Calculations on the (110) facet of FeB-type titanium monosilicide in Pnma, No. 62 (4.7-Å-thick slab) with PBEsol yield an E_vac − E_F of 4.5 eV.
Calculations on an As_{N} center in Ti3InN in Cmmm, No. 65 (substitution level 1/6) with WC (remark: doubtful: it includes the strain energy of another functional's geometry) yield a substitutional energy of 4.7 eV.
With OFR2, we obtain for MoPd3 in I4/mmm a calculated band gap of 0.0 eV.
Calculations on HgZn2SSe2 in I-4m2 with N12-SX yield a calculated E_g^dir of 1.414 eV.
Calculations on the (100) facet of TiNi5Cu2 in I4/mmm, No. 139 (9.0-Å-thick slab) with HSE06 (remark: doubtful: it includes the strain energy of another functional's geometry) yield a surface energy σ of 2.1 J/m^2.
Calculations on Hf substituting for La (next to 4 La and 12 Pt) in La3YPt8 in Cm (1 in 9) with r2SCAN yield an a-axis lattice constant of 9.503 angstrom, a b of 5.491 angstrom, a unit cell dimension c of 9.499 angstrom, a doped-site bond distance d_avg, averaged over the 16 nearest neighbours of 3.248 angstrom and a relative change in volume per atom of -0.820 %.
With rMS-RPBEl, we obtain for a Ta_{Sn} center in a sheet of SnTeS4 (substitution level 1/12) a total spin moment per cell of 1 Bohr magnetons and a maximum local spin moment of 0.336 Bohr magnetons.
With r2SCAN+SOC, we obtain for HfTaGaC in P-3m1, No. 164 a DOS near E_F (about ±0.4 eV) of 0.299 states/eV per atom.
With r2SCAN, we obtain for a neutral Zr_{Y} center in Y2ZrZn3 in P-3m1, No. 164 (36-atom supercell, referenced to the pure elements) a ΔE_f of 0.2 eV.
Calculations on a neutral H_{i} center in Y3PtPd2In3 in P31m, No. 157 (27-atom supercell, referenced to the pure elements) with PBEsol yield a ΔE_f of -0.6 eV.
With rev-vdW-DF2, we obtain for Mn substituting for Ti in TiAl2 in P63/mmc (1 in 12) (remark: doubtful: it includes the strain energy of another functional's geometry) a substitutional energy of 1.6 eV.
With HSEsol, we obtain for the (100) facet of In2GaAs2Sb in I-4m2, No. 119 (4.3-Å-thick slab) a calculated band gap of 1.2 eV.
With HSE06, we obtain for Co6Pd2FeNi in Amm2, No. 38 a calculated band gap of 0.0 eV.
Calculations on Cu substituting for Mo in scheelite-type SrMoO4 in I41/a (1 in 4) with HSE06 yield a calculated energy of the lowest unoccupied state relative to the highest occupied state of 2.253 eV, a total spin moment per cell of 5 Bohr magnetons and a maximum local spin moment of 0.883 Bohr magnetons.
Calculations on Sb substituting for Ta in NaBa3TaO6 in R-3c (1 in 4) with HSE06 yield a calculated largest E_g near the Fermi energy of 5.046 eV and a calculated energy of the lowest unoccupied state relative to the highest occupied state of 5.046 eV.
Calculations on Sn substituting for V in Cs2AgVS4 in Fddd (16.7% Sn) with HSE12s yield a total spin moment per cell of 1 Bohr magnetons and a maximum local spin moment of 0.115 Bohr magnetons.
With r2SCAN+D3(BJ)+SOC, we obtain for the (010) facet of Al5PAsSb3 in Imm2, No. 44 (6.3-Å-thick slab) (remark: doubtful: it includes the strain energy of another functional's geometry) a surface energy σ of 0.9 J/m^2.
With PBEsol, we obtain for IrRuO4 in P2_1/c, No. 14 a mean atomic volume of 9 Å³/atom.
Calculations on a sheet of SnSSe in P63mc (2 layers) with r2SCAN+D3(BJ) yield an average nearest-neighbor distance of 2.627 angstrom, a separation of the outermost nuclei along the surface normal of 9.191 angstrom and an average spacing between adjacent layers of 6.150 angstrom.
With PBEsol+DMFT, we obtain for NbCrPt6 in P4/mmm a largest long-lived d-shell local moment in the paramagnetic state of 4.046 Bohr magnetons and a max. d-shell μ_inst of 4.178 Bohr magnetons.
Calculations on the (110) facet of Sn2OFBr in Cmme, No. 67 (5.1-Å-thick slab) with LDA yield a calculated band gap of 2.5 eV.
With HSE06, we obtain for a Bi_{Hf} center in hafnium trisulfide in P2_1/m, No. 11 (substitution level 1/8) a calculated largest E_g near the Fermi energy of 1.288 eV, a total spin moment per cell of 0.998 Bohr magnetons and a maximum local spin moment of 0.148 Bohr magnetons. As measured, undoped HfS3 (ZrSe3 type, P21/m) has an optical gap of 1.95 eV (diffuse reflectance spectroscopy).
Calculations on an Al_{Sn} center in TiSnTaSe6 in P3m1, No. 156 (substitution level 1/4) with r2SCAN+D3(BJ) yield a substitutional energy of -1.1 eV.
With HSE06, we obtain for Sr2Ag2NiO2Se2 in I4/mmm (remark: doubtful) a calculated band gap of 0.5 eV.